First-principles data

Formula & Symmetry & System & Method & Remark & Result \\
\hline
AlB3N4 & Imm2 & external pressure of 2 GPa & GFN1-xTB (tight binding) & - & computed minimum direct energy gap 1.296 eV \\
CdInAlSe4 & - & atomically thin sheet, lattice fixed to that of CdInAlS4 & HSE06@PBE & doubtful & electron affinity 3.76 eV \\
W2SiGe3 & Cm & - & revPBE & doubtful: it includes the strain energy of another functional's geometry & formation energy from the elements 0.42 eV per atom \\
TiWAgCu & P4mm & - & PET-OMat-S (machine-learned potential) & - & formation energy from the elements 0.23 eV per atom \\